When the (110) surface of Zr3ZnO (Cmcm) (6.5 Å film) is calculated with DFT (LDA), the DOS within ~0.2 eV of EF is 1.117 states/eV per atom.

We ran MS0 on IrSi3U (I4mm) and found that its DOS within ~0.2 eV of EF is 0.743 states/eV per atom, its spin polarization around the Fermi energy is 56.33 % and its largest local spin magnetic moment μ_spin is 2.221 μ_B.

When the (101) Bi2NiTi4 surface (I4/mcm) (film thickness 10.8 Å) is calculated with DFT-PBEsol, the DOS within ~0.2 eV of EF is 1.102 states/eV per atom, the spin polarization around the Fermi energy is -0.20 % and the largest local spin magnetic moment μ_spin is 0.494 μ_B.

When MgVN2 (R-3m) is calculated with SCAN+rVV10, the DOS within ~0.2 eV of EF is 0.222 states/eV per atom, the Fermi velocity averaged over the Fermi surface is 2.312 10⁵ m/s, the spin polarization around the Fermi energy is 64.29 % and the largest local spin magnetic moment μ_spin is 0.990 μ_B.

When the (100) As2CoU surface (P4/nmm) (film thickness 7.8 Å) is calculated with DFT (LDA), the DOS within ~0.2 eV of EF is 1.958 states/eV per atom, the spin polarization around the Fermi energy is 50.78 % and the largest local spin magnetic moment μ_spin is 1.301 μ_B.

We ran DFT-r2SCAN on the (11-20) CNb2P MAX phase surface (film thickness 6.5 Å) and found that its DOS within ~0.2 eV of EF is 0.509 states/eV per atom.

When the (110) PdRh3 surface (P4/mmm) (film thickness 5.7 Å) is calculated with DFT-HSE06, the DOS within ~0.2 eV of EF is 0.932 states/eV per atom.

We ran DFT-HSE06 on the (10-10) Au3Cu2In3Pd surface (P-62m) (film thickness 19.8 Å) (remark: doubtful) and found that its DOS within ~0.2 eV of EF is 0.289 states/eV per atom.

We ran optPBE-vdW on the (11-20) NiPd2Sc4Zn surface (R-3m) (film thickness 6.9 Å) and found that its DOS within ~0.2 eV of EF is 0.856 states/eV per atom.

We ran DFT-r2SCAN on the (010) Cu7Ni3 surface (C2/m) (film thickness 3.5 Å) and found that its DOS within ~0.2 eV of EF is 0.947 states/eV per atom.

We ran DFT-r2SCAN on the (100) Cu3Pt4W surface (I4/mmm) (film thickness 7.8 Å) and found that its DOS within ~0.2 eV of EF is 0.663 states/eV per atom.

We ran WC on YRh2Bi2 (Pmmn) and found that its DOS within ~0.2 eV of EF is 0.603 states/eV per atom.

When the (001) AlAu2 surface (I41/amd) (film thickness 22.8 Å) is calculated with DFT-PBEsol, the DOS within ~0.2 eV of EF is 0.310 states/eV per atom.

When Ge2Pd7Sn (I4/mmm) is calculated with DFT-r2SCAN, the DOS within ~0.2 eV of EF is 0.349 states/eV per atom.

We ran DFT-PBEsol on GeNbTi (P4/nmm) and found that its DOS within ~0.2 eV of EF is 0.629 states/eV per atom, its polycrystalline shear modulus in the Voigt-Reuss-Hill approximation is 75.76 GPa, its modulus of elasticity (Hill average) is 197.9 GPa, its C11 is 230.0 GPa, its C12 is 169.3 GPa and its C13 is 99.93 GPa.

We ran DFT-PBEsol on a film with its surfaces parallel to the (100) planes of RhRu5Ta6 (thickness ≈ 12 Å, indexed as {110} in the underlying tetragonal cell, Co substituted for the outermost Ru) and found that its DOS within ~0.2 eV of EF is 0.931 states/eV per atom.

When NiP2Y (I-4m2) is calculated with DFT-HSE06, the DOS within ~0.2 eV of EF is 0.249 states/eV per atom and the Fermi velocity averaged over the Fermi surface is 7.670 10⁵ m/s.

We ran DFT-r2SCAN on the (100) AgAu6In2 surface (P42/mnm) (film thickness 4.4 Å) (remark: doubtful) and found that its DOS within ~0.2 eV of EF is 0.214 states/eV per atom.

We ran DFT-PBEsol on Rh2Ta3V3 (R32) and found that its DOS within ~0.2 eV of EF is 0.749 states/eV per atom, its polycrystalline shear modulus in the Voigt-Reuss-Hill approximation is 110.2 GPa, its modulus of elasticity (Hill average) is 286.1 GPa, its C11 is 376.7 GPa, its C12 is 156.6 GPa and its C13 is 177.6 GPa.

When the (100) N4TiZr3 surface (I4/mmm) (film thickness 6.7 Å) is calculated with DFT-HSE06 (remark: doubtful), the DOS within ~0.2 eV of EF is 0.331 states/eV per atom.

We ran BEEF-vdW on the (110) BaCaInZn surface (F-43m) (film thickness 5.5 Å) and found that its DOS within ~0.2 eV of EF is 0.931 states/eV per atom.

When the (110) AuNiSb surface (F-43m) (film thickness 10.6 Å) is calculated with r2SCAN+rVV10 (remark: doubtful), the DOS within ~0.2 eV of EF is 0.603 states/eV per atom.

When the (110) IrLa2Pd surface (Fm-3m) (film thickness 7.6 Å) is calculated with DFT-HSE06 (remark: doubtful), the DOS within ~0.2 eV of EF is 0.543 states/eV per atom.

When the (10-10) Ag5Au surface (P-62m) (film thickness 4.3 Å) is calculated with DFT-r2SCAN (remark: doubtful), the DOS within ~0.2 eV of EF is 0.333 states/eV per atom.

When the (10-10) surface of La2Pd4InAl (P-3m1) (7.8 Å film) is calculated with DFT-PBEsol (remark: doubtful), the DOS within ~0.2 eV of EF is 0.614 states/eV per atom.

When a sheet of TiS2 (C2/m) (4 layers) is calculated with DFT (LDA), the DOS within ~0.2 eV of EF is 0.175 states/eV per atom.

We ran r2SCAN+rVV10 on CuZnTe2 (P3m1) and found that its DOS within ~0.2 eV of EF is 0.478 states/eV per atom and its Fermi velocity averaged over the Fermi surface is 4.772 10⁵ m/s.

When a nanosheet of NbTe8Zr3 (R-3m) (1L nanosheet) is calculated with HSE06+D3(BJ) (remark: doubtful), the DOS within ~0.2 eV of EF is 0.190 states/eV per atom.

We ran r2SCAN+SOC on the (100) AgBaSi surface (Immm) (film thickness 4.5 Å) (remark: doubtful) and found that its DOS within ~0.2 eV of EF is 0.546 states/eV per atom.

We ran r2SCAN+D3(BJ)+SOC on InIr2Nb2 (P4/mbm) and found that its DOS within ~0.2 eV of EF is 0.511 states/eV per atom.

When IrNb3Pt2 (P4/mmm) is calculated with vdW-DF-C09, the DOS within ~0.2 eV of EF is 0.673 states/eV per atom.

We ran HSEsol on the (110) MoPt surface (Pmma) (film thickness 4.6 Å) and found that its DOS within ~0.2 eV of EF is 0.645 states/eV per atom.